PbSi2CGe2 (space group Cm, monoclinic) | PET-OMat-S (machine-learned potential) | elastic Debye temperature θD 288.7 K
In3GaP4 (space group Pm, monoclinic) | DFT (PBEsol) | elastic Debye temperature θD 316.8 K
WCrPN (space group P3m1, trigonal) | PET-OMat-S (machine-learned potential) | elastic Debye temperature θD 542.6 K
Mg6TeSeO12 (space group R-3, rhombohedral) | MACE-MPA-0+D3(BJ) (machine-learned potential) | elastic Debye temperature θD 631.1 K
TaNb2B2 (space group P4/mbm, tetragonal) | PET-OMat-S (machine-learned potential) | elastic Debye temperature θD 574.0 K
Li2AgNbS4 (space group P-42m, tetragonal) | DFT (PBEsol) | elastic Debye temperature θD 196.6 K
L12 CuPt3 (space group Pm-3m) | EAM (force field) | elastic Debye temperature θD 275.3 K
Ga2PAs (space group Pmn2_1, orthorhombic) | DFT (PBEsol) | elastic Debye temperature θD 377.6 K
Sn2SiGeO8 (space group P1, triclinic) | MACE-MPA-0 (machine-learned potential) | elastic Debye temperature θD 266.1 K
Si5Ge3 (space group P-43m, cubic) | DFT (PBEsol) | elastic Debye temperature θD 484.1 K
CsAg3Cl4 (space group Pm-3m) | MACE-MPA-0 (machine-learned potential) | elastic Debye temperature θD 140.1 K
MgPb2Br6 (space group P-31m, trigonal) | DFT (PBEsol) | elastic Debye temperature θD 153.2 K
In5GaP3As3 (space group P31m, trigonal) | DFT (PBE) (remark: doubtful) | elastic Debye temperature θD 256.4 K
Pb2TeS (space group P4/mmm, tetragonal) | DFT (PBE) | elastic Debye temperature θD 193.7 K
Ba2SrCaTi4O12 (space group I4/mmm, tetragonal) | MACE-MPA-0 (machine-learned potential) | elastic Debye temperature θD 619.9 K
NiCu2Al (space group P3m1, trigonal) | DFT (PBE) | elastic Debye temperature θD 397.2 K
CaZrO3 (space group Imma) | rigid-ion Morse (force field) | elastic Debye temperature θD 642.7 K
Cs4SnPb3Cl12 (space group Im-3m, cubic) | MACE-MPA-0 (machine-learned potential) | elastic Debye temperature θD 164.0 K
CsAg2Cl2Br (space group P2_1/m, monoclinic) | DFT (PBEsol) | elastic Debye temperature θD 106.8 K
CdHg3Se4 (space group P-43m) | PET-OMat-S (machine-learned potential) | elastic Debye temperature θD 154.7 K
Th2SiGe (space group Pmc2_1, orthorhombic) | DFT (PBEsol) | elastic Debye temperature θD 232.1 K
NaAgBi2O6 (space group R3, rhombohedral) | PW91 | elastic Debye temperature θD 236.0 K
HfV2TiO8 (space group Pm, monoclinic) | MACE-MPA-0 (machine-learned potential) | elastic Debye temperature θD 324.5 K
Al2InGa3Sb6 (space group Cm, monoclinic) | DFT (PBEsol) | elastic Debye temperature θD 247.7 K